DFT results

interstitial H in non-crystalline In-W oxide of metal ratio In:W = 5:1 (Δμ = 0 relative to ½H2, E_F = CBM, sample 2 with 165 atoms) was studied in r2SCAN meta-GGA (remark: a learned potential made the glass; the activation energy is too high, to judge by measurements on In-Ga-Zn oxides), where its lowest formation energy plus long-range migration barrier (charge +1) equals 0.49 eV.

An In atom (neighbours O at 2.06, 2.12, 2.14 and 2.37 Å; nearest metal Zn at 2.80 Å; 1.93 Å from the defect) with the most spin in its sphere at an O vacancy with one H 3.1 Å away (charge 0; as H on metal; the missing O was bonded to 2 Ga and 1 Zn; the metals nearest to the vacant site are In at 1.9 Å, Zn at 2.2 Å, Ga at 2.7 Å, In at 3.0 Å and Ga at 3.1 Å) in amorphous InGaZnO_x (In/Ga/Zn molar ratio 1/1/2) was studied in HSE06 on r2SCAN geometries (remark: not checked against measurements; a learned potential made the glass; it may ionize in a larger cell; this method's Ga and In couplings were 30 to 70% too small in two measured radicals; the isotropic part lacks core polarization; this form is never the stable one in HSE06), where its isotropic ¹¹⁵In hyperfine coupling equals 4380 MHz, its principal ¹¹⁵In hyperfine value (smallest in size) equals 4293 MHz, its principal ¹¹⁵In hyperfine value (middle in size) equals 4299 MHz and its principal ¹¹⁵In hyperfine value (largest in size) equals 4548 MHz.

a near-interface N dangling bond back-bonded to three Ga atoms in Al2SiO5/GaN(0001) (1.0 Å into the GaN from interface 2, the N face, (000-1), of GaN against Al2SiO5, total charge 0, reaction: N-H + H′2 → N-H′ + HH′) was studied in RPBE (remark: one path at one site in one model; not checked against measurements), where its energy of the initial state relative to the neutral passivated site alone and H2 in the gas equals 0.51 eV, its energy of the transition state relative to the neutral passivated site alone and H2 in the gas equals 2.60 eV and its energy of the final state relative to the neutral passivated site alone and H2 in the gas equals 0.51 eV.

Within harmonic transition-state theory on RPBE//rev-vdW-DF2, HI* → H* + I* on N(CH3)2-precovered Mo(110) (4.5 N(CH3)2/nm²) (supercell area of 1.12 nm²) (remark: the layer rearranges into a higher form than its reference, and a lower one may exist; the saddle is mainly another motion than the bond's breaking; the reactant is unbound in this method, so this means little) is found to have a log10 of the forward rate constant in s⁻¹ (200 °C) of 9.7, a log10 of the forward rate constant in s⁻¹ (300 °C) of 10.3 and a log10 of the forward rate constant in s⁻¹ (400 °C) of 10.7.

Within TASK on r2SCAN+rVV10 geometries, the ZrN/o-ZrO2/ZrN stack in short circuit ((001)-oriented Pca2_1 film, N-terminated (111) electrodes) (8 cation planes thick, rock-salt ZrN strained to fit the film, single domain, polarization counted from cubic fluorite) (remark: the same calculation in HSE06 missed its lab check; the electrode is strained by up to 6.2%; an electrode reconstructed; an interface reacted) is found to have an electron barrier (interface that the polarization points away from) of 2.38 eV, an electron barrier (interface that the polarization points toward) of 1.62 eV, a hole barrier (interface that the polarization points away from) of 2.80 eV and a hole barrier (interface that the polarization points toward) of 3.56 eV.

A Zn atom (neighbours O at 1.99, 1.99, 2.01 and 2.48 Å; H at 1.71 Å; nearest metal Ga at 2.82 Å; 1.71 Å from the defect) at interstitial H (charge -1; as H on metal; nearest metals Zn at 1.7 Å, Ga at 1.7 Å, Zn at 2.5 Å, Ga at 2.9 Å and Ga at 3.1 Å) in amorphous Ga-Zn oxide (Ga:Zn = 5:1) was studied in r2SCAN meta-GGA (remark: such values missed their lab check; a learned potential made the glass; usually not the lowest form at this charge), where its quadrupole coupling C_Q of ⁶⁷Zn equals 19.2 MHz and its field-gradient asymmetry η equals 0.53.

Within r2SCAN+rVV10, a C atom (bonded to H and 2 C; one of 2 alike) of intact adsorbed aniline on 4H-SiC slab with a bare (11-20) face (coverage 0.93 × 10¹⁴ cm⁻²) is found to have a bond length C-H of 1.09 Å, a shortest bond length C-C of 1.34 Å, a longest bond length C-C of 1.51 Å and a height above the adsorbate-free surface's top heavy atom of 2.4 Å.

Nb substituting for one Si atom 2.1 Å beneath the Ru/Si-terminated (110) surface of CsCl-type RuSi was studied in RPBE on rescaled rev-vdW-DF2 geometries (remark: the same calculation in rev-vdW-DF2 missed its lab check on pure metals), where its substitution energy (Nb taken from solid Nb, Si returned to solid Si) equals 0.25 eV and its segregation energy (from the like site 4.2 Å deep, negative if this site is favored) equals -0.35 eV.

Within rev-vdW-DF2 on r2SCAN+rVV10 geometries, one Se atom on free-standing pristine monolayer 1H-WSe2 (remark: r2SCAN+rVV10 missed the one such barrier measured; bonds of the sheet break open; new bonds form within the sheet; the top is a crossing of two spin states, not a saddle; changing places with one of the sheet's atoms may be far easier; partly strain, at r2SCAN+rVV10's lattice constant) is found to have an energy relative to the free atom (at the transition state for passing through) of 3.75 eV.

Within DD-r2SCAN, the Ge_Ga-Li_Ga complex in gallium nitride (total spin moment of 1 μB in the 0 charge state and 0 μB in the -1 charge state) (remark: the carrier changes its orbital on the way; from an extrapolated curve; such barriers missed their lab check, and real ones can be far lower) is found to have a classical capture barrier from the configuration-coordinate curves (hole capture at charge -1) of 0.07 eV.

Within rev-vdW-DF2, the reaction SiF* → F* + Si* on Si-terminated tetragonal WSi2(112) precovered with 4.8 Cl per nm² (supercell area of 1.24 nm²) is found to have a F-Si distance in the transition state (breaking bond) of 1.99 Å, a magnitude of the transition state's imaginary frequency (rigid slab) of 118 cm-1, a net Bader charge on the adsorbate in the transition state of -0.58 e and a zero-point correction to the forward barrier of -0.03 eV.

Within r2SCAN meta-GGA, Hf-doped Zn2SnO4 (P4122) with 3.12% of the Zn sites substituted (7.7×10²⁰ cm⁻³) (periodic array of neutral dopants, site beside 6 O, at the undoped r2SCAN lattice) (remark: not checked against measurements) is found to have a mean linear lattice strain if the cell were freed of 0.444 %, a lattice strain along c if the cell were freed of 0.491 %, a lattice strain perpendicular to c if the cell were freed of 0.421 %, a linear lattice strain per dopant density of 5.76 Å³ and a theoretical change in the band gap from the dopants' lattice strain alone of -0.057 eV.

the ligand substitution [Fe(C2H3O2)(H2O)5]⁺ + C2H3O2⁻ → [Fe(C2H3O2)2(H2O)4] + H2O in aqueous solution (ligand, in any protonation state: acetate) was studied in LC-ωPBE-D3(BJ)/SMD//B3LYP-D4 with no outer waters (remark: the same calculation in ωB97M-V/SMD missed its lab check; the method's mean absolute error on like measurements is 10.4 log units), where its log10 of the binding constant at 25 °C equals 5.3.

Within r2SCAN+rVV10, a shorted capacitor of polar (Pca21) Hf0.5Zr0.5O2 (111) between Ru(0001) electrodes (6 cation planes thick, ordered alloy, hcp Ru strained to fit the film, abrupt single-domain model, polarization counted from cubic fluorite, with Sn in place of all the outermost cations at its top interface, polarized toward the top interface) (remark: not checked against measurements) is found to have a shift of the top interface's electron barrier from the stoichiometric interface's of 0.10 eV.

the reaction Ni(CH2CHCH2)(Cp)* → Ni(CH2CHCH)(Cp)* + H* on Si-terminated NiSi2(111) precovered with 15.6 Ni per nm² (1.15 nm² cell) was studied in optB88-vdW//rev-vdW-DF2 (remark: the same calculation in rev-vdW-DF2 missed its lab check on clean surfaces' barriers), where its activation barrier from the adsorbed reactant equals 1.15 eV and its energy of the transition state relative to the gas-phase reactant equals -1.15 eV.

Within HSE06 hybrid DFT, the Ge_Ga-Zn_Ga complex in β-gallium oxide (ground-state configuration in each charge state) (remark: the pair may not be bound; not checked against measurements) is found to have a relaxation volume (charge +2, Fermi level at the valence band top) of 4.7 Å³ and a relaxation volume (charge +2, Fermi level at the conduction band bottom) of 19.5 Å³.

An O atom (bonded to 2 In and 2 Zn; 2.79 Å from the defect) at an O vacancy with one H 3.6 Å away (charge -1; as H on metal; the missing O was bonded to 2 In and 2 Zn; the metals nearest to the vacant site are In at 1.8 Å, In at 2.1 Å, Zn at 2.3 Å, Zn at 2.4 Å and In at 3.5 Å) in amorphous InGaZnO_x (In/Ga/Zn molar ratio 1/1/4) was studied in r2SCAN meta-GGA (remark: such values missed their lab check; a learned potential made the glass; it may ionize in a larger cell; metals trap two of the electrons, and in HSE06 such forms are almost never as stable as charge +1; the sign means little, as η is near 1), where its quadrupole coupling C_Q of ¹⁷O equals 3.53 MHz and its field-gradient asymmetry η equals 0.95.

Within ωB97X-D3(BJ), the gas-phase reaction Si(CH3)4 + SiH3N(CH3)2 → Si(CH3)3(N(CH3)2) + SiH3CH3 is found to have a Si-N distance (new bond in the first product) of 1.74 Å, a Si-N Mayer bond order (new bond in the first product) of 1.07, a Hirshfeld charge on the Si in the first product of 0.41 e, a Si-C distance (new bond in the second product) of 1.87 Å, a Si-C Mayer bond order (new bond in the second product) of 1.10 and a Hirshfeld charge on the Si in the second product of 0.31 e.

polar orthorhombic (Pca21) Hf0.5Zr0.5O2 with Sr on 3.12% of the cation sites and compensating vacancies on 1.56% of the O sites (clamped to the polar phase's (001) plane at -2% biaxial strain, in its own lowest orientation, one quasi-random Zr16Hf15SrO63 cell) was studied in r2SCAN+rVV10 (remark: not checked against measurements), where its shortest edge of the pseudocubic cell equals 4.945 Å, its middle edge of the pseudocubic cell equals 5.156 Å and its longest edge of the pseudocubic cell equals 5.282 Å.

An O atom (neighbours Ga at 1.82 Å (which has 4 O), Ga at 2.05 Å (5 O), In at 2.19 Å (5 O); 2.48 Å from the defect) at an O vacancy with one H 3.3 Å away (charge -1; as H on metal; the missing O was bonded to 1 In and 2 Ga; the metals nearest to the vacant site are In at 1.5 Å, Ga at 1.7 Å, Ga at 2.7 Å, Ga at 3.5 Å and In at 3.7 Å) in amorphous In-Ga oxide (In:Ga = 1:1) was studied in r2SCAN ΔSCF (remark: not checked against measurements; a learned potential made the glass; metals trap two of the electrons, and in HSE06 such forms are almost never as stable as charge +1; without the cell's charged background, about 0.2 eV higher per unit of positive charge), where its core-level O 1s binding-energy shift (relative to its element's mean in the defect-free film) equals -0.59 eV.

Within PBEsol ΔSCF on r2SCAN+rVV10 geometries, a surface Si atom (bonded to Si and 2 Ge, and to Si of the adsorbate; 0.1 Å below the adsorbate-free surface's top heavy atom) beside the adsorbed product of the step Si-H* + SiCl4 → Si-SiCl3* + HCl on Si0.5Ge0.5(100)-(2×1), with one H on each dimer atom (coverage 0.82 per nm²) (remark: its lab check passed, but had no case like this; one random arrangement of the alloy; the product may have lower forms) is found to have a core-level Si 2p3/2 binding energy (from the vacuum level of the adsorbate-free surface, calibrated to one measured line) of 104.20 eV and a core-level Si 2p3/2 binding-energy shift (relative to the substrate's own line) of 0.12 eV.

Within rev-vdW-DF2, SiH3Cl_ad on the NiSi(111) facet terminated by both Ni and Si and already bearing CH2CHCH2 at a surface density of 1.7 nm⁻² (supercell area of 1.16 nm²) is found to have a shortest bond from adsorbate Si to surface Ni of 2.36 Å, a shortest bond from adsorbate Si to surface Si of 2.74 Å, a shortest bond from adsorbate H to surface Ni of 1.52 Å, a longest Si-H bond length within the adsorbate of 1.80 Å and a Si-Cl bond length within the adsorbate of 2.13 Å.

Within DFT (PBEsol), Ni segregated to the coincidence interface between Cu(001) and TiN(001) (0.83 nm² of interface per solute atom, surface cell ratio 13:9, relative rotation 33.7°, residual TiN strain 1.5% / 1.5%) (remark: the same calculation in r2SCAN missed its lab check; an idealized interface, with no sites tried inside the TiN) is found to have a Rice-Wang change in the work of separation per solute atom (negative if embrittling) (solute on the TiN fracture surface) of 1.80 eV.

An In atom (bonded to 5 O; to 6 O without the defect; 2.56 Å from the defect) at an O vacancy holding one H (charge +1; as H on metal; the missing O was bonded to 4 In; nearest metals In at 2.2 Å, In at 2.2 Å, In at 2.5 Å, In at 2.6 Å and Ga at 3.6 Å) in amorphous InGaO_x (In/Ga = 2/1) was studied in LAK on r2SCAN geometries (remark: such values missed their lab check, which had only other elements; a learned potential made the glass), where its quadrupole coupling C_Q of ¹¹⁵In equals 323 MHz.